Calculated properties

oxygen vacancy near the a-SiO2/a-InGaZnO4 interface, 0.1 Å into the amorphous SiO2 from interface 2; HSE06 (remark: one site in one model; a metastable level; this method missed its lab check); defect level (+1/0) above E_V of a-InGaZnO4 1.33 eV